a free-standing (110) film of 8 cation layers cut from monoclinic (P21/c) ZrO2, with 3 × (O added as a peroxide) on each face per 39 Å² cell
functional: r2SCAN+rVV10
remark: not checked against measurements
average cation Bader charge in cation layer 1 from the surface (averaged over both surfaces): 2.62 e
average cation Bader charge in cation layer 2 from the surface (averaged over both surfaces): 2.66 e
average cation Bader charge in cation layer 3 from the surface (averaged over both surfaces): 2.67 e
average cation Bader charge in cation layer 4 from the surface (averaged over both surfaces): 2.67 e

free-standing slab model of the anatase (I41/amd) TiO2 (101) surface containing 4 cation layers, both in-plane lattice parameters strained by +2%, bare faces
functional: r2SCAN+rVV10
remark: not checked against measurements
average cation Bader charge in cation layer 1 from the surface (averaged over both surfaces): 2.31 e
average cation Bader charge in cation layer 2 from the surface (averaged over both surfaces): 2.36 e

unsupported 8-cation-layer HfO2 (100) slab cleaved from the centrosymmetric orthorhombic Pbcn phase, hkl relative to a 4.9 Å × 5.7 Å × 5.2 Å cell, unpassivated
functional: r2SCAN+rVV10
remark: not checked against measurements
average cation Bader charge in cation layer 1 from the surface (averaged over both surfaces): 2.54 e
average cation Bader charge in cation layer 2 from the surface (averaged over both surfaces): 2.66 e
average cation Bader charge in cation layer 3 from the surface (averaged over both surfaces): 2.67 e
average cation Bader charge in cation layer 4 from the surface (averaged over both surfaces): 2.67 e

free-standing (011) slab of monoclinic (P21/c) Hf0.5Zr0.5O2 with 8 cation layers, Hf and Zr occupying alternate planes, -1.5% equibiaxial strain, adsorbate-free
functional: r2SCAN+rVV10
remark: not checked against measurements
mean Bader charge of the cations in cation layer 1 from the higher-vacuum-level face: 2.59 e
mean Bader charge of the cations in cation layer 2 from the higher-vacuum-level face: 2.62 e
mean Bader charge of the cations in cation layer 3 from the higher-vacuum-level face: 2.66 e
mean Bader charge of the cations in cation layer 4 from the higher-vacuum-level face: 2.66 e
mean Bader charge of the cations in cation layer 5 from the higher-vacuum-level face: 2.66 e
mean Bader charge of the cations in cation layer 6 from the higher-vacuum-level face: 2.66 e

freestanding Ga2O3 membrane with (001) faces and 6 cation layers, taken from the β polymorph (C2/m), Miller indices referred to a 12.2 × 3.0 × 5.8 Å cell, 2×1 surface cell, 2 HF adsorbed per 37 Å² cell on each surface
functional: r2SCAN+rVV10
remark: not checked against measurements
average cation Bader charge in cation layer 1 from the surface (averaged over both surfaces): 1.99 e
average cation Bader charge in cation layer 2 from the surface (averaged over both surfaces): 1.95 e
average cation Bader charge in cation layer 3 from the surface (averaged over both surfaces): 1.95 e

(001) slab in vacuum with 6 cation layers cleaved from bulk θ-Al2O3 (space group C2/m), Miller indices referred to a 11.8 × 2.9 × 5.6 Å cell, 2×1 surface cell, 2 HF adsorbed per 34 Å² cell on each surface
functional: r2SCAN+rVV10
remark: not checked against measurements
average cation Bader charge in cation layer 1 from the surface (averaged over both surfaces): 2.51 e
average cation Bader charge in cation layer 2 from the surface (averaged over both surfaces): 2.50 e
average cation Bader charge in cation layer 3 from the surface (averaged over both surfaces): 2.50 e

self-standing CeO2(111) film of 5 cationic layers derived from the bulk Fm-3m fluorite structure, exchange of one O for 2 F on both faces, 1 per face per 51 Å² cell
functional: r2SCAN+rVV10
remark: not checked against measurements
average cation Bader charge in cation layer 1 from the surface (averaged over both surfaces): 2.40 e
average cation Bader charge in cation layer 2 from the surface (averaged over both surfaces): 2.39 e
average cation Bader charge in cation layer 3 from the surface (averaged over both surfaces): 2.39 e